{"compound": "w-AlN", "system": "O_N-Y_Al associate, charge 0, spin 1/2, about C1 symmetry", "method": "DD-PBE0 on HSE06 geometries", "remark": "this charge is never the stable one", "net spin on all the Al atoms [electrons]": 0.43, "net spin on all the N atoms [electrons]": 0.27, "net spin on all the O atoms [electrons]": 0.08, "net spin on all the Y atoms [electrons]": 0.23}